Computed values

Compound, Symmetry, System, lab value, Theory, Result
Sr4Mo4O11 (strontium molybdenum oxide), P4/mmm, -, -, r²SCAN+DMFT at 600 K, magnetic-ion contribution to the states at the poorer edge of the DMFT gap (0 if there is no gap or a wide band sets it) 0.00 %
W2N3 (ditungsten trinitride), Cm, (111) slab, -, DFT-r2SCAN, γ_surf 2.31 J m-2
A15 Ta3Sn, -, -, -, DFT-r2SCAN, ρ 14.82 g/cm3; ΔE vs. competing phases 0 meV atom⁻¹; cohesion energy 6.87 eV per atom; D(EF) 1.21 per eV per atom
WO3 (tungsten(VI) oxide), P4/nmm, -, WO3 (P21/c): band gap 2.7 eV (n-type), DFT-HSE06, computed energy gap 1.76 eV
BaLa2Y2O7, P42/mnm, -, -, DFT-HSE06, computed energy gap 5.22 eV
Ti-Mn-Pt compound TiMnPt2, P4/mmm, (111) slab, -, DFT-r2SCAN, workfunction 4.49 eV
Cu3AlS4 (copper aluminum sulfide), I-42m, -, -, DFT-r2SCAN, bulk modulus B0 89 GPa
Mg2VN3, Cmc21, -, -, DFT-PBEsol, ΔHf -1.02 eV per atom
Gd2Ni8P (gadolinium nickel phosphide), Amm2, (131) slab, -, DFT-r2SCAN, γ_surf 1.85 J m-2
TaFeSi2 (tantalum iron silicide), Immm, -, -, DFT-r2SCAN, shear modulus 132 GPa; tensile modulus 327 GPa
Hf2TaGe2 (hafnium tantalum germanide), P4/mbm, (221) slab, -, DFT-r2SCAN, γ_surf 2.07 J m-2
half-Heusler yttrium platinum antimonide, -, -, -, DFT-r2SCAN, shear modulus 53 GPa; tensile modulus 136 GPa
GaSbTe, Pnma, -, -, DFT-HSE06, computed energy gap 0.86 eV
NiVO4 (nickel vanadium oxide), Cmcm, -, -, r²SCAN+U, ΔHf -1.69 eV per atom
Y-Th-Fe compound Y3ThFe8, R3m, -, -, DFT-r2SCAN, ρ 7.82 g/cm3; ΔE vs. competing phases 53 meV atom⁻¹; cohesion energy 4.60 eV per atom; D(EF) 0.78 per eV per atom
K3Cu3P2 (potassium copper phosphide), R-3m, -, -, AFQMC on cohesion (with the RPA's size correction), cohesive energy from auxiliary-field quantum Monte Carlo 2.95 eV per atom; fraction of the cohesive energy due to electron correlation 59 %
Ca3C3Br2, Cmcm, -, -, DFT-HSE06, computed energy gap 1.97 eV
MgCd3S4 (magnesium cadmium sulfide), P-43m, -, -, r²SCANh, average volume per atom 24.6 Å³ per atom
Ca3Zr2O7 (calcium zirconium oxide), Cmcm, -, -, diffusion Monte Carlo on cohesion (with LDA's fixed nodes), atomisation energy per atom calculated with diffusion QMC 6.60 eV per atom
Pb3O4, Pbam, -, Pb3O4 (P42/mbc): band gap 2.1 eV (n-type), G0W0 with spin-orbit coupling, computed energy gap 2.10 eV
Na2Se, P63/mmc, -, -, DFT-r2SCAN, bulk modulus B0 28 GPa
chalcopyrite-type LiPN2, -, -, -, DFT-r2SCAN, bulk modulus B0 145 GPa
Zn4TeSe3, R3m, (11-23) surface, -, DFT-r2SCAN, γ_surf 0.48 J m-2
Y3Fe2Si3 (yttrium iron silicide), Cmcm, -, -, DFT-r2SCAN, ρ 5.09 g/cm3; ΔE vs. competing phases 39 meV atom⁻¹; cohesion energy 5.10 eV per atom; D(EF) 0.38 per eV per atom